First-principles data

* dissociative attachment process e + MnCl3 → Cl + MnCl2⁻ in the gas phase: PBE0-D3(BJ)//ωB97X-D3(BJ) (remark: not checked against measurements) thermodynamic threshold energy at 0 K 0.41 eV
* aqueous cleavage of the Si-O bond of Si(CH2SiH3)(OH)2-OSiH3 (a cluster model of a low-k film or a silane's monolayer) by water, associative pathway in pure water, 3 extra explicit H2O: ωB97M-V/SMD//B3LYP-D4 (remark: this method missed its lab check) maximum Gibbs energy rise from the reactants or any minimum to a later transition state at 25 °C 102.1 kJ/mol, log₁₀(k_TST/s⁻¹) per bond (pure H₂O, 25 °C) -5.1
* adsorbed SiCl2OH on silicon-terminated MoSi2(10-11) (hexagonal polymorph): rev-vdW-DF2 (remark: this method missed its lab check) E_form using H2O, SiH4, HCl and H2 gases as references -3.64 eV
* InGaZnO4 in the amorphous phase, Zn atom (bonded to 4 O; 3.07 Å from the defect) at interstitial H (charge -1; as a hydroxyl; nearest metals Ga at 2.4 Å, Ga at 2.4 Å, Zn at 2.6 Å, Zn at 3.1 Å and Zn at 3.1 Å): HSE06 on r2SCAN geometries (remark: such values missed their lab check; a learned potential made the glass; metals trap two of the electrons, and in HSE06 such forms are almost never as stable as charge +1; includes a lasting rearrangement of the glass) QCC C_Q for Zn-67 33.6 MHz
* elementary step Al(CH3)2* + TiBr4* → Al(CH3)2Br* + TiBr3* on the Al-terminated (110) surface of γ-TiAl: harmonic transition-state theory on r2SCAN+rVV10//rev-vdW-DF2 (remark: the same calculation in rev-vdW-DF2 missed its lab check on barriers; the energy of spin polarization is rev-vdW-DF2's; the slab's lower magnetic state isn't used) log10 of the reverse rate constant in s⁻¹ at 300 °C, per site at unit coverages 11.4
* a-HfO2 (6.7 OH/nm²), reaction O-H* + Hf(MeCp)2Me2 → O-Hf(MeCp)2Me* + CH4 (Hf(MeCp)2Me2 = dimethylbis(methylcyclopentadienyl)hafnium), in-plane cell area 1.19 nm², pressure of the gas 10 Pa: transition-state theory on r2SCAN+rVV10 (remark: this method missed its lab check on sticking probabilities; a higher saddle may lie on the way; an approximate top, which may be no true saddle; one patch of a glass that a learned potential made) common logarithm of the rate coefficient for the reverse process (per second) at 250 °C -10.8, log10 of the reactive sticking probability at 250 °C -2.5
* gas-phase dissociative ionization e⁻ + Al(iPr)Cl2 → Al(iPr)Cl⁺ + Cl + 2 e⁻: B2GP-PLYP-D3(BJ)//ωB97X-D3(BJ) (remark: not checked against measurements) thermodynamic threshold energy at 0 K 11.73 eV
* hexagonal HfRuP, crystal structure from r2SCAN: PBEsol Fermi velocity averaged over the Fermi surface 2.85 ×10⁵ m/s